{"compound": "monolayer MoSi2N4 on RuAl(110)", "method": "r2SCAN+rVV10 with HSE06 band edges", "remark": "this method failed a lab check: a barrier's change between two contacts, against spectra", "Schottky barrier height for electrons [eV]": 0.624, "Schottky barrier height for holes [eV]": 1.75}